DFT results

[HISS] V2AlZn2 (P1) (remark: doubtful: the cell and its end members may not have kept one structure): energy of mixing from V2Al3 and V2Zn3 in the C2/m structure = 79.16 meV/atom